Compound & Symmetry & System & Method & Remark & Result & experiment \\
\hline
beta-gallium oxide & - & substitutional Rh on the Ga site (RhGa) (6-fold site), 1 in 12 & r²SCAN & - & theoretical maximum bandgap in the neighbourhood of the Fermi energy 1.821 eV; theoretical E$_{LUMO}$ − E$_{HOMO}$ 1.821 eV & undoped Ga2O3 (β, C2/m): band gap = 4.6 eV \\
Tl$_5$ScS$_4$ & C2/m & nanosheet, 2 layers & HSE06 & doubtful: the cells may differ in a second way, such as a distortion that only some of them made, so their differences needn't come from the stated change & harmonic average of the effective mass of holes over crystal directions 0.344 m_0 & - \\
Ag$_2$Te$_3$(010) surface & Immm & 13.0 Å film & r2SCAN+D3(BJ) & doubtful & E$_{vac}$ − E$_F$ 3.85 eV & - \\
Mg2InCr3S8 & R-3m & P substituting for S (next to 3 Cr and 1 Mg), 1 in 16 & r²SCAN & not the ground state & unit-cell edge length a 7.240 Å; unit-cell edge length c 18.28 Å; average of the 4 shortest interatomic distances from the doping site 2.479 Å; atomic volume change ΔΩ/Ω$_0$ 0.100 % & - \\
orthorhombic platinum silicide & Pnma & substitutional Sn on the Pt site (SnPt), 1 in 16 & r²SCAN & - & DOS near E$_F$ (about ±0.4 eV) 0.279 states/eV per atom & - \\
As$_{14}$In$_2$Te$_{19}$ & P1 & far pair & HSE06+D3(BJ) & doubtful & theoretical maximum bandgap in the neighbourhood of the Fermi energy 0.278 eV; theoretical E$_{LUMO}$ − E$_{HOMO}$ 0.278 eV & - \\
BaSr2CrF8 & P-1 & neutral Cu interstitial, 36-atom cell & r²SCAN & - & net spin magnetisation per cell 11 Bohr magnetons; largest local magnetic moment (spin contribution) 3.248 Bohr magnetons & - \\
SnSb$_3$(0001) surface & R$\bar{3}$m & 11.0 Å film & r2SCAN-L & doubtful & DOS near E$_F$ (about ±0.2 eV) 0.354 states/eV per atom & - \\